{"compound": "uncovered (0001) face of cobalt", "system": "surface Co atom (bonded to H and 9 Co; level with the adsorbate-free surface's top heavy atom; one of 6 alike) beside the adsorbed product of the step SiH2* → SiH* + H* (earlier: SiH4 dissociates at its bond to H, then the fragment gives H to the face), θ = 1.19 nm⁻²", "method": "r2SCAN on r2SCAN+rVV10 geometries", "remark": "the product may have lower forms", "ground-state partial charge on Co from Bader analysis [e]": 0.07, "Bader charge on core-ionised Co, counting the hole's positive charge [e]": -0.05, "local spin moment m_s(Co) in the ground state [μ_B]": 1.85, "m_spin at the Co site (core hole present) [μ_B]": 0.48}